DFT results

When the (010) surface of Ca2Mn2P2N in C2/m (3.7 Å film) is calculated with HSE06 (remark: doubtful: it includes the strain energy of another functional's geometry), the surface energy per unit area is 1.36 J/m².
When V2In(100) surface in I4/mmm (4.7 Å slab) is calculated with PET-OMat-S (machine-learned potential), the surface energy per unit area is 1.81 J/m².
We ran HISS on Sc2ZrPd(110) surface in P4/mmm (11.6 Å slab) (remark: doubtful: it includes the strain energy of another functional's geometry) and found that its surface energy per unit area is 1.34 J/m².
When ordered In0.5Al0.5Se(100) surface in P-1 (14.8 Å slab) is calculated with PET-MAD-S 1.6 (machine-learned potential), the surface energy per unit area is 0.45 J/m².
When the (11-20) surface of HfNbWC3 in P3m1 (7.9 Å film) is calculated with r2SCAN, the surface energy per unit area is 3.11 J/m².
We ran r2SCAN on Y3Sc7(010) surface in C2/m (4.7 Å slab) and found that its surface energy per unit area is 1.06 J/m².
When the (110) surface of Zr in Fm-3m (4.7 Å film) is calculated with PBEsol+SOC, the surface energy per unit area is 1.82 J/m². Experiment gives Zr (α (hcp), P63/mmc) a mean surface energy of 1.9 J/m².
When CsLiSeO4(110) surface in F-43m (8.6 Å slab) is calculated with PBEsol, the surface energy per unit area is 0.30 J/m².
We ran LDA on the (010) surface of LiP in P21/c (7.4 Å film) (remark: doubtful: it includes the strain energy of another functional's geometry) and found that its surface energy per unit area is 0.88 J/m².
When LaYS2(11-20) surface in R-3m (7.9 Å slab) is calculated with MS-PBEl (remark: doubtful: it includes the strain energy of another functional's geometry), the surface energy per unit area is 0.97 J/m².
When BaAg2AlSe4(001) surface in I222 (12.0 Å slab) is calculated with PBEsol, the surface energy per unit area is 0.35 J/m².
When Mo3InS3(0001) surface in P63/m (11.1 Å slab) is calculated with r2SCAN (remark: doubtful: the cells may differ in a second way, such as a distortion that only some of them made, so their differences needn't come from the stated change), the surface energy per unit area is 1.00 J/m².
When Nb5V(100) surface in C2/m (9.7 Å slab) is calculated with PBEsol, the surface energy per unit area is 2.45 J/m².
We ran PET-OMat-S (machine-learned potential) on TiPtSi2(010) surface in Pmn21 (5.6 Å slab) and found that its surface energy per unit area is 1.41 J/m².
When TiCoNiZn(100) surface in I-4m2 (5.8 Å slab) is calculated with r2SCAN+rVV10, the surface energy per unit area is 2.66 J/m².
We ran PBEsol on Sc2Hf2Zr(0001) surface in R-3m (13.0 Å slab) and found that its surface energy per unit area is 2.03 J/m².